First-principles data

* clean W(110), reaction SiMe3(NEt2) → C7H18NSi* + H* (by C-H scission; SiMe3(NEt2) = (diethylamino)trimethylsilane), 1.13 nm² surface unit cell: r²SCAN+rVV10 Bader charge of the reacting W atom at the transition state 0.23 e, Bader charge of the reacting C atom at the transition state -0.99 e, Bader charge of the reacting H atom at the transition state -0.10 e